DFT results

Q: What does r2SCAN give for a neutral Zr monovacancy in Sc4ZrCu5 in P4/mmm (40-atom simulation cell)?
A: The mean outward shift of the defect site's first shell of neighbours is -0.349 Å and the largest shift of a host atom is 0.350 Å.

Task: estimate the PBEsol result for Cl substituting for O (4-fold site) in NaUO3 in Pnma (1 in 24).
Answer: net spin moment of the cell 9 μB and largest spin moment on one atom 0.965 μB

Q: What does r2SCAN+D3(BJ)-ATM+SOC give for a neutral Ir monovacancy in Ir2AuZn4 in Cmmm (28-atom simulation cell)?
A: The density of states within about 0.4 eV of the Fermi level is 0.299 states/eV per atom.

Task: estimate the r2SCAN result for La6Ga2BC in Cm.
Answer: formation energy -0.31 eV/atom

Task: estimate the r2SCAN+SOC result for Na at the Ba position (site 2 of 2) in 9R-BaRuO3 in R-3m (1/6 substitution).
Answer: density of states within about 0.4 eV of the Fermi level 0.581 states/eV per atom

Task: estimate the HSE06 result for neutral B at an interstitial site in HfV2P in Cmcm (24-atom simulation cell, with respect to the elemental phases) (remark: doubtful: it includes the strain energy of another functional's geometry).
Answer: formation energy -0.21 eV

Q: What does EAM (force field) give for Ti12Mo2FeNi in Cmmm?
A: The transverse speed of sound in a polycrystal is 2.718 km/s and the elastic Debye temperature is 357.1 K.

Task: estimate the HSE12s result for the (010) surface of VMoAs4 in Cm (4.9 Å film).
Answer: work function 4.47 eV

Q: What does r2SCAN give for a LaLu2AlO6(010) slab in Pmn2_1 (t_film = 11.1 Å)?
A: The electron affinity is 1.46 eV.

Task: estimate the PBEsol result for TaSi6C7 in R3m (remark: doubtful: the average over energy may be far from the value at the Fermi level itself, and can even change the other way).
Answer: density of states within about 0.4 eV of the Fermi level 0.159 states/eV per atom

Q: What does r2SCAN give for a Mn3Rh(111) slab in Pm-3m (t_film = 6.2 Å)?
A: The net magnetic moment is 2.62 μB/atom.

Q: What does r2SCAN+rVV10 give for a La3Pt2NiZnSn2(010) slab in Amm2 (t_film = 19.4 Å)?
A: The work function is 2.69 eV.

Task: estimate the r2SCAN50 result for ordered Hg0.75Zn0.25Te in I-42m.
Answer: computed widest gap near the Fermi level 2.430 eV and computed gap between filled and empty levels 2.430 eV

Q: What does PET-OMat-S (machine-learned potential) give for a neutral In monovacancy in LaInAl in P31m (27-atom simulation cell, with respect to the elemental phases)?
A: The formation energy is 1.58 eV.

Task: estimate the HISS result for TiNb2C2 in C2/c.
Answer: density of states within about 0.4 eV of the Fermi level 0.374 states/eV per atom

Q: What does PBEsol give for the (100) surface of Hf5NbIn2 in I4/mmm (6.5 Å film)?
A: The computed band gap is 0.00 eV.